With ωB97M-V//ωB97X-D3(BJ), we obtain for gaseous IrI3⁺ (quartet, cation of: iridium triiodide) (remark: a ground state's spin is unsure) an Eel(doublet) − Eel(quartet) of 0.12 eV. With r²SCAN-D4//ωB97X-D3(BJ), we obtain for gaseous RhBr3⁺ (quartet, cation of: rhodium tribromide) (remark: a ground state's spin is unsure; the ion may have a lower form) an Eel(doublet) − Eel(quartet) of 0.30 eV.